LDA on PBEsol geometries run on Al3Sc (scandium trialuminide) (Pm-3m, cubic), Mg randomly substituted for Al, 5.8 per 100 lattice sites, or 8% of the Al sites finished: Fermi-level DOS per atom = 0.33 states/(eV atom)
RPBE on rescaled r²SCAN geometries run on Ti (titanium) (P6_3/mmc, hexagonal), self-supporting film (orientation (10-11), thickness 0.45 nm), 4 atomic layers, both faces Ti-terminated and cut 0.37 Å above the next layer finished: Fermi-level DOS per atom = 0.194 states/(eV atom)
PBEsol on rescaled r²SCAN geometries run on AuAl2 (purple gold) (Fm-3m, cubic), self-supporting film (orientation (110), thickness 0.42 nm), 2 atomic layers finished: Fermi-level DOS per atom = 0.345 states/(eV atom)
r2SCAN run on HfSi2 (hafnium disilicide) (Cmcm, orthorhombic), freestanding NW (wire axis ∥ [100], D = 0.47 nm), 4 atoms per repeat, as HfSi3 (remark: magnetic here, unlike the bulk, perhaps spuriously) finished: Fermi-level DOS per atom = 0.429 states/(eV atom)
PBEsol + non-self-consistent spin-orbit coupling on rescaled r²SCAN geometries run on Pd2Al3 (P-3m1, trigonal), freestanding NW (wire axis ∥ [10-10], D = 0.44 nm), 7 atoms per repeat, as Al4Pd3 (remark: partly reconstructed from the ideal cut; run without spin, though it may be magnetic) finished: Fermi-level DOS per atom = 0.550 states/(eV atom)
LDA on PBEsol geometries run on W (tungsten) (Im-3m, cubic), F randomly substituted for W, 6.0 per 100 lattice sites (remark: many defects may have changed form on relaxing) finished: Fermi-level DOS per atom = 0.49 states/(eV atom)
PBEsol run on Al (aluminum) (Fm-3m, cubic), Hf randomly substituted for Al, 12.0 per 100 lattice sites finished: Fermi-level DOS per atom = 0.46 states/(eV atom)
PBEsol run on PtAl2 (platinum dialuminide) (Fm-3m, cubic), anti-site disordering, long-range order parameter 0.74, where 1 is ordered and 0 random finished: Fermi-level DOS per atom = 0.38 states/(eV atom), energy per atom relative to the perfect crystal = 0.204 eV per atom
r²SCAN on PBEsol geometries run on CoSi2 (Fm-3m), randomly placed Ag atoms on Co sites, 12.1 per 100 lattice sites, or 36% of the Co sites finished: Fermi-level DOS per atom = 0.25 states/(eV atom)
LDA on PBEsol geometries run on structurally amorphous Ru36Al54O10, melt-quenched (remark: its elements have begun to separate, so it may depend on the cell's size; a learned potential made the glass) finished: DOS(EF) = 0.46 states/(eV atom)
PBEsol + non-self-consistent spin-orbit coupling on rescaled r²SCAN geometries run on Au (gold) (Fm-3m, cubic), self-supporting film (orientation (111), thickness 1.19 nm), 5 atomic layers, with 6.8 Cl atoms/nm² adsorbed in an ordered layer on the top face finished: N(EF) per atom of the conductor = 0.386 states/(eV atom)
PBEsol + non-self-consistent spin-orbit coupling on rescaled r²SCAN geometries run on IrSi (iridium monosilicide) (Pnma, orthorhombic), self-supporting film (orientation (001), thickness 1.26 nm), 16 atomic layers, both faces Si-terminated and cut 0.89 Å above the next Ir layer finished: Fermi-level DOS per atom = 0.478 states/(eV atom)
PBEsol run on RuAl (Pm-3m), randomly placed Zr atoms on Al sites, 2.8 per 100 lattice sites, or 6% of the Al sites finished: Fermi-level DOS per atom = 0.81 states/(eV atom)
PBEsol on rescaled r²SCAN geometries run on TaC (tantalum monocarbide) (Fm-3m, cubic), freestanding NW (wire axis ∥ [110], D = 1.27 nm), 36 atoms per repeat, as Ta18C18 (remark: functionals differ widely on its moments; its moments gain little, and may vanish with more k-points) finished: Fermi-level DOS per atom = 0.417 states/(eV atom)
r²SCAN on PBEsol geometries run on NiAl (nickel monoaluminide) (Pm-3m, cubic), Sb randomly substituted for Al, 11.8 per 100 lattice sites, or 24% of the Al sites (remark: a cell changed shape, which a film might not allow) finished: Fermi-level DOS per atom = 0.34 states/(eV atom)
PBEsol run on YSi (yttrium monosilicide) (Cmcm, orthorhombic), Si randomly substituted for Y, 6.2 per 100 lattice sites, or 12% of the Y sites (remark: many defects may have changed form on relaxing) finished: Fermi-level DOS per atom = 0.52 states/(eV atom)